{"formula": "breakdown of Ru(CH3)(CO) already adsorbed on ruthenium (0001) into Ru(CO)* and CH3*", "xc": "rev-vdW-DF2", "remark": "this method puts whole depositions too far uphill", "reaction energy at infinite separation of the adsorbed species [eV]": -0.01}
{"formula": "Mo(110) (clean surface)", "case": "reaction Mo(NtBu)2(NMe2)2 → Mo(NtBu)2(NMe2)* + NMe2* (Mo(NtBu)2(NMe2)2 = bis(tert-butylimido)bis(dimethylamido)molybdenum) at a full inhibitor layer of trimethoxy(propyl)silane (bound by Si(nPr)(OMe)3 → SiC5H13O2* + CH2O* + ½ H2; 2.0 per nm²), lateral cell area: 1.54 nm²", "xc": "rev-vdW-DF2//r2SCAN+rVV10", "remark": "not checked against measurements; a product has no bond to the surface, and might desorb; the inhibitors move aside, over an unknown barrier", "adsorbed-product state energy with respect to the isolated reactants [eV]": 0.91}